Q: What does LDA give for F₂PbS₂Si in #31?
A: The electron band mass is 1.90 m_0.

Q: What does rVV10 give for Cl₂Co in #164 (remark: doubtful)?
A: The electron band mass is 4.77 m_0.

Task: estimate the GGA-PBE result for Al₂LaO₆Sc in #123 (at 10 gigapascals).
Answer: electron band mass 0.77 m_0

Q: What does r²SCAN give for Al₂Te₃ in #9 (remark: doubtful)?
A: The electron band mass is 0.40 m_0.

Q: What does GFN1-xTB (tight binding) give for MoSe₈W₃ in #25 ((010)-plane biaxial strain: +4.5%)?
A: The electron band mass is 0.81 m_0.

Task: estimate the r²SCAN result for LuTaO4 in I-4m2 (remark: doubtful).
Answer: electron band mass 0.53 m_0

Task: estimate the optB88-vdW result for HfO₃Sn in #148 ((0001)-plane biaxial strain: -4.5%).
Answer: electron band mass 0.91 m_0

Task: estimate the r²SCAN result for GeO₈Si₃ in #12 (+2% biaxial (010) strain at constant perpendicular cell length).
Answer: electron band mass 0.43 m_0